- H_i near the SiO2/4H-SiC(0001) and (000-1) interfaces (structure model 3), 5.0 Å from interface 1 on the amorphous SiO2 side, Si face (0001) of 4H-SiC, q = +1: 1 O bonds, q = -1: 1 Si bonds: TASK (remark: one site in one model; shallow levels aren't counted) stable charge with the Fermi level at the VBM of 4H-SiC 1 e, stable charge with the Fermi level at the CBM of 4H-SiC -1 e